Computed values

Q: What does DD-PBE0 on HSE06 geometries give for Si on a lattice site complexed with the C self-interstitial in diamond (C) (charge +1, spin 1/2, about Cs symmetry, nucleus: C with 3 C at 1.52 to 1.53 Å and 1 Si at 1.76 Å, 4.04 Å from the atom with the most spin)?
A: The isotropic ¹³C hyperfine coupling constant is 19.9 MHz, the dipolar ¹³C hyperfine coupling constant T (A∥ = a_iso + 2T) is 2.99 MHz and the net spin within the atom's Voronoi cell is 0.022 electrons.

Q: What does HSE give for a B substitutional on Si complexed with a Mg substitutional on Si in 4H-SiC (P6₃mc, no. 186) (4H polytype, charge +1, spin 1, on the quasi-cubic site of Si and the quasi-cubic site of Si, about C1 symmetry, nucleus: C with 3 Si at 1.86 to 1.87 Å and 1 Mg at 2.19 Å, 3.37 Å from the atom with the most spin)?
A: The isotropic ¹³C hyperfine coupling constant is 23.4 MHz, the dipolar ¹³C hyperfine coupling constant T (A∥ = a_iso + 2T) is 20.3 MHz, the net spin within the atom's Voronoi cell is 0.436 electrons, the spin-up minus spin-down s occupation in the atom's PAW sphere is 0.014 electrons and the PAW-sphere p spin population of the atom is 0.234 electrons.